Simulation summary

| Formula | Symmetry | Case | Method | PBE energy relative to the mixture of competing phases [meV per atom] |
|---|---|---|---|---|
| orthorhombic Ta4MnB5 | Cmcm | compare: mixture | PBE against the same mixture | 33 |
| monoclinic Ba2BC2N2(CN) | Cm | compare: mixture | PBE against the same mixture | 357 |
| VWC2 | P63/mmc | compare: mixture | PBE against the same mixture | 36 |
| K4TeI2 | P4122 | compare: mixture | PBE against the same mixture | 66 |
| Pb2LuNbO6 | R3 | compare: mixture | PBE against the same mixture | 24 |
| tetragonal BaPd4Ge4 | I422 | compare: mixture | PBE against the same mixture | 33 |
| monoclinic Hf2Zr3N6 | C2/m | compare: mixture | PBE against the same mixture | 20 |
| orthorhombic LaPt2Si | Cmcm | compare: mixture | PBE against the same mixture | -34 |
| thortveitite-type Cr2P2O7 | - | compare: mixture | PBE against the same mixture | 93 |
| monoclinic Bi4O5Se | P2/c | compare: mixture | PBE against the same mixture | 29 |
| tetragonal V4C2N | P4122 | compare: mixture | PBE against the same mixture | 33 |
| rhombohedral Sr3CaHfO6 | R-3c | compare: mixture | PBE against the same mixture | 40 |